Calculated properties

Formula	Space group	System	Functional	Remark	Result
HfZrMoIr	#216	(110) slab, 11.5 Å film	DFT (LDA)	doubtful: it includes the strain energy of another functional's geometry	γ_surf 2.60 J/m²
ZrSe2	R-3m	sheet, 1 layer	r2SCAN+D3(BJ)-ATM	-	CBM effective mass 0.41 m0
BaRa3F8	#221	-	DFT-r2SCAN	-	average volume per atom 21.3 A^3/atom
La2CuZn4Al3	#115	neutral La antisite on the Zn site (La_Zn) (site 3 of 3), 30-atom cell	DFT-r2SCAN	-	average nearest-neighbor outward relaxation at the defect site 0.460 angstrom; greatest distance moved by any host atom 0.670 angstrom
LiLaSn2	Cmcm	(001) surface, 11.3 Å film	DFT-PBEsol	-	DOS near EF (about ±0.2 eV) 0.451 states/eV per atom
Al8PAs5Sb2	#8	-	DFT-PBEsol	-	length of lattice vector a 26.75 angstrom; lattice constant b 4.078 angstrom; cell parameter along the c axis 7.064 angstrom
Ta5Re6Si	#65	-	PET-MAD-S 1.6 (machine-learned potential)	-	average volume per atom 15.7 A^3/atom
SrYAuSe3	#11	(010) slab, 10.2 Å film	HSE12	-	EA 3.60 eV
NaIBr2	#194	substitutional Te on the Br site (Te_Br), 1 in 16	EV93	-	net spin magnetization integrated over the cell 1.009 μB; maximum local spin moment 0.321 μB
TaW3Se6Te2	#187	substitutional Fe on the W site (Fe_W) (next to 3 Se and 3 Te), 1 in 9	DFT-HSE06	doubtful: the cells may be in different spin or electronic states, so their differences needn't come from the stated change	DOS near EF (about ±0.4 eV) 0.162 states/eV per atom; near-EF spin polarization -61.21 %; net spin magnetization integrated over the cell 0.554 μB
Hf3Ru2Pd	-	thin (101)-oriented layer, about 12 Å thick ({310} on the underlying cubic axes), with Os for the outermost Ru	DFT-HSE06	-	DOS near EF (about ±0.2 eV) 0.468 states/eV per atom
In3Ga2AsSb4	#1	substitutional Mg on the In site (Mg_In) (next to 1 As and 3 Sb), 1 in 9	DFT-HSE06	doubtful: it includes the strain energy of another functional's geometry	energy of substitution 0.26 eV